Calculated properties

amorphous In-Ga-Zn oxide (In:Ga:Zn = 4:1:1), O atom (bonded to 3 In and 1 Ga; 3.12 Å from the defect) at interstitial H (charge -1; as a hydroxyl; nearest metals In at 2.3 Å, Zn at 2.4 Å, In at 2.5 Å, Zn at 2.5 Å and In at 2.7 Å) / r2SCAN meta-GGA (remark: not checked against measurements; a learned potential made the glass; it may ionize in a larger cell; metals trap two of the electrons, and in HSE06 such forms are almost never as stable as charge +1; without the cell's charged background, about 0.2 eV higher per unit of positive charge; with the core hole its sign may differ) / initial-state O 1s core-level binding energy shift relative to the O average in the defect-free film: 0.19 eV / initial-state chemical shift of the O 1s XPS binding energy from the same atom's defect-free value: 0.04 eV
Ru(0001)-p(2×2)-O (θ = 1/4, hcp sites), Cl atom (bonded to 3 Ru of the surface) of the adsorbed product of the step MoO2Cl2 → MoO2Cl* + Cl*, at a coverage of 0.99/nm² / PBEsol ΔSCF on r²SCAN+rVV10 geometries (remark: its lab check passed, but had no case like this; the product may have lower forms) / chlorine 2p3/2 electron binding energy below the Fermi level after calibration against a single experimental peak: 198.71 eV
α-Al$_2$O$_3$, H$_{i}$-F$_{O}$, charge -2, C1 symmetry, local vibrational mode: the 3rd highest of 3, a bend or wag of H across its bonds to Al and Al / RPBE at r²SCAN's lattice / vibrational wavenumber in the harmonic approximation using a cell with 80 sites and a single k point: 967 cm-1
Gd/Nb co-doped tetragonal ZrO$_2$ (P42/nmc) with 12.5% Gd and 12.5% Nb on the cation sites, fully relaxed Zr$_{24}$Gd$_4$Nb$_4$O$_{64}$ supercell, one special quasi-random structure / r²SCAN+rVV10 (remark: this method missed its lab check) / relative energy with respect to the ferroelectric Pca2_1 phase: -31.5 meV per formula unit
rutile TiO2 with 1 Si for Ti in 8 formula units, (110) film clamped to the lattice of RuO2, space group P1, the ideal rutile cell's axes a ≤ b / DFT-LDA (remark: not checked against measurements; for one orientation of the dopants; undoped rutile TiO2 comes out much too soft; includes local shifts around the defects) / average polar displacement of Ti along a: 0.009 Å / average polar displacement of Ti along b: 0.007 Å / average polar displacement of Ti along c: 0.066 Å
an O vacancy in amorphous In-Ga oxide (In:Ga = 2:1), 180-atom sample no. 2 / r2SCAN meta-GGA (remark: a learned potential made the glass; not checked against measurements; the RPA puts such levels lower in energy) / defect level +2/0 below E$_C$ (positive = below the CBM), with each charge state at its minimum-energy site: -0.59 eV
cleavage of boron from surface-bound BBB, with B2 and B both staying adsorbed, on C54-TiSi$_2$(111) terminated by silicon / RPBE//rev-vdW-DF2 (remark: the surface itself rearranges; only an estimate, as no saddle converged) / activation barrier relative to the adsorbed reactant: 0.58 eV
bare monoclinic HfO2(001), ordered monolayer of the carboxylic acid C9H18O2 (R-COOH → RCOO* + H*, R = octyl, H* on a surface anion) / optB88-vdW on rev-vdW-DF2 geometries (remark: this kind of calculation missed its lab check; at one density or more, includes a rearrangement of the surface) / energetically most favourable coverage on a per-molecule basis, of 2.53 and 3.79: 2.53 molecules/nm²